DFT results

Task: estimate the PBE result for GaAlNP (Pmm2).
Answer: formation energy -0.46 eV/atom

Task: estimate the PET-OMat-S (machine-learned potential) result for NiCuAl2 (P-6m2).
Answer: formation energy -0.31 eV/atom

Q: What does LDA give for Sn2GeSi (P3m1) (remark: doubtful: it includes the strain energy of another functional's geometry)?
A: The formation energy is 0.13 eV/atom.

Task: estimate the PBE+D3 result for Cu2CdZnO4 (Pm) (remark: doubtful: it includes the strain energy of another functional's geometry).
Answer: formation energy -0.71 eV/atom

Q: What does PBE+D3 give for sylvanite AuAgTe4?
A: The formation energy is -0.04 eV/atom.

Q: What does PBEsol give for Sr2ZrSnO6 (C2/m) (remark: doubtful: it includes the strain energy of another functional's geometry)?
A: The formation energy is -2.87 eV/atom.

Q: What does LAK give for Pt3IrAl4 (R3) (remark: doubtful: it includes the strain energy of another functional's geometry)?
A: The formation energy is -1.02 eV/atom.

Task: estimate the PBEsol result for CoSi (Fm-3m).
Answer: formation energy 0.02 eV/atom
Experimentally, CoSi (P213) has a formation enthalpy of -95.9 kJ/mol, or -0.497 eV/atom (298 K).

Task: estimate the PBE+U result for CaAgVF6 (P-31c).
Answer: formation energy -3.11 eV/atom

Task: estimate the PET-MAD-S 1.6 (machine-learned potential) result for GeS (P63mc).
Answer: formation energy -0.05 eV/atom
In experiments on GeS (orthorhombic, Pnma), the formation enthalpy is -69 kJ/mol, or -0.358 eV/atom.

Q: What does PET-OMAD-S (machine-learned potential) give for W2TiSi3 (Cm)?
A: The formation energy is -0.38 eV/atom.

Q: What does PBE give for ordered InP0.25Sb0.75 (Pmm2)?
A: The formation energy is -0.12 eV/atom.

Q: What does PET-OMat-S (machine-learned potential) give for TaPt2Si3 (Pmc21)?
A: The formation energy is -0.59 eV/atom.

Q: What does AM05 give for Ni4AgCuIn2 (Pm) (remark: doubtful: it includes the strain energy of another functional's geometry)?
A: The formation energy is -0.04 eV/atom.

Q: What does LDA give for VZr4Ti3Si8 (Pm) (remark: doubtful: it includes the strain energy of another functional's geometry)?
A: The formation energy is -0.83 eV/atom.

Task: estimate the r²SCAN result for NbVN2 (Pmm2).
Answer: formation energy -1.31 eV/atom